Calculated properties

tetragonal Bi2 Cl1 Gd1 O4 (#123) | AM05+U | magnetic moment: 0.88 μB per atom
orthorhombic Cu1 O3 Si1 (#51), -0.8% biaxial strain in the (001) plane | r2SCAN+rVV10 (remark: not the ground state) | magnetic moment: 0.20 μB per atom
K3MnCl5 (I4/mcm), spins ferromagnetic | LDA | magnetic moment: 0.56 μB per atom
tetragonal Co1 N2 Ti2 (#139), on the lattice of Hf2CoN2 | r2SCAN (remark: doubtful) | magnetic moment: 0.19 μB per atom
χ-WCo3, +2.4% biaxial strain in the (0001) plane | HSE06 | magnetic moment: 0.83 μB per atom
tetragonal As2 Co5 Y2 (#123), on the lattice of Y2Co5P2 | LDA | magnetic moment: 0.00 μB per atom
trigonal Al4 Ni5 Ru1 (#156) | r2SCAN | magnetic moment: 0.34 μB per atom
rhombohedral Ca1 F6 Rh1 (#166) | TM | magnetic moment: 0.12 μB per atom